Computed values

With DFT-LDA, we obtain for Ti₄CoSn(101) surface [P4/mcc, tetragonal] (6.0 Å film) a density of states within about 0.2 eV of the Fermi level of 1.643 states/eV per atom.
Calculations on UIrAl(101̄0) surface [P6̄2m, hexagonal] (5.9 Å film) with DFT (PBEsol) yield a density of states within about 0.2 eV of the Fermi level of 1.968 states/eV per atom, a spin polarisation near the Fermi level of 67.55 % and a largest spin moment on one atom of 1.982 μB.
With r2SCAN meta-GGA, we obtain for Sr₂Cu₃O₅(100) surface [Cmmm, orthorhombic] (5.8 Å film) a density of states within about 0.2 eV of the Fermi level of 0.272 states/eV per atom.
Calculations on ScRuPtSn(100) surface [I4̄m2, tetragonal] (4.3 Å film) with optB88-vdW yield a density of states within about 0.2 eV of the Fermi level of 0.360 states/eV per atom.
Calculations on PdAu₈(110) surface [I4/mmm, tetragonal] (12.2 Å film) with HSE06 hybrid DFT (remark: doubtful) yield a density of states within about 0.2 eV of the Fermi level of 0.206 states/eV per atom.
Calculations on Au₅In(110) surface [P2/m, monoclinic] (11.4 Å film) with DFT (PBEsol) (remark: doubtful: the cells may differ in a second way, such as a distortion that only some of them made, so their differences needn't come from the stated change) yield a density of states within about 0.2 eV of the Fermi level of 0.281 states/eV per atom.
With DFT (PBEsol), we obtain for VPd₂NiGe₂(100) surface [P2₁/m, monoclinic] (12.4 Å film) a density of states within about 0.2 eV of the Fermi level of 0.711 states/eV per atom.
Calculations on Ir₆Al₂B(111) surface [Fm3̄m, cubic] (4.5 Å film) with r2SCAN+rVV10 yield a density of states within about 0.2 eV of the Fermi level of 0.860 states/eV per atom.
With r2SCAN+SOC, we obtain for Pt₅Cu₄(100) surface [I4/mmm, tetragonal] (16.1 Å film) a density of states within about 0.2 eV of the Fermi level of 0.876 states/eV per atom.
With DFT (PBEsol), we obtain for yttrium hypocarbide electride(112̄0) surface (7.1 Å film) a density of states within about 0.2 eV of the Fermi level of 0.916 states/eV per atom.
Calculations on Cu₂Sb₃(101̄1) surface [R3̄c, rhombohedral] (14.0 Å film) with DFT (PBEsol) yield a density of states within about 0.2 eV of the Fermi level of 0.432 states/eV per atom.
Calculations on the (110) surface of ZrAu2Al [Fm-3m] (9.3 Å film) with HSE06 hybrid DFT yield a density of states within about 0.2 eV of the Fermi level of 0.490 states/eV per atom.
Calculations on ZrPt₂Si₂(100) surface [P4/nmm, tetragonal] (7.8 Å film) with HSE06 hybrid DFT yield a density of states within about 0.2 eV of the Fermi level of 0.323 states/eV per atom.
With HSE06 hybrid DFT, we obtain for the (110) surface of Y4IrAg3 [P4/mmm] (12.4 Å film) (remark: doubtful) a density of states within about 0.2 eV of the Fermi level of 0.586 states/eV per atom.
With WC, we obtain for PdAg₂ [I4/mmm, tetragonal] a density of states within about 0.2 eV of the Fermi level of 0.355 states/eV per atom and a mean Fermi velocity of 8.803 10⁵ m/s.
Calculations on the (11-20) surface of Ir3Ni [P-6m2] (8.1 Å film) with r2SCAN meta-GGA yield a density of states within about 0.2 eV of the Fermi level of 1.240 states/eV per atom.
Calculations on NiAgAl₃(112̄0) surface [R3m, rhombohedral] (8.5 Å film) with r2SCAN meta-GGA yield a density of states within about 0.2 eV of the Fermi level of 0.476 states/eV per atom.
With r2SCAN meta-GGA, we obtain for the (11-20) surface of SrZnSi [P63/mmc] (6.4 Å film) a density of states within about 0.2 eV of the Fermi level of 0.361 states/eV per atom.
Calculations on Ti₂CoGa₃(101̄0) surface [P6₃/mmc, hexagonal] (4.3 Å film) with DFT-LDA yield a density of states within about 0.2 eV of the Fermi level of 1.194 states/eV per atom, a spin polarisation near the Fermi level of 6.20 % and a largest spin moment on one atom of 0.593 μB.
With r2SCAN meta-GGA, we obtain for Hf₂CrN₃ [Immm, orthorhombic] a density of states within about 0.2 eV of the Fermi level of 0.246 states/eV per atom, a spin polarisation near the Fermi level of -10.25 % and a largest spin moment on one atom of 2.697 μB.
With r2SCAN+SOC, we obtain for Mg₄ScRh₅(110) surface [P4/mmm, tetragonal] (8.8 Å film) a density of states within about 0.2 eV of the Fermi level of 0.605 states/eV per atom.
Calculations on La₄YSe₅(110) surface [I4/mmm, tetragonal] (6.0 Å film) with r2SCAN+rVV10 yield a density of states within about 0.2 eV of the Fermi level of 0.397 states/eV per atom.
With DFT (PBEsol), we obtain for Sc₃Ru₂Co(110) surface [P4/mmm, tetragonal] (8.9 Å film) a density of states within about 0.2 eV of the Fermi level of 1.057 states/eV per atom.
With r2SCAN meta-GGA, we obtain for a slab model of the (101̄0) surface of Y₃RhGa₃Sn₂ (about 12 Å thick (on the ordered crystal's own axes)) a density of states within about 0.2 eV of the Fermi level of 0.467 states/eV per atom.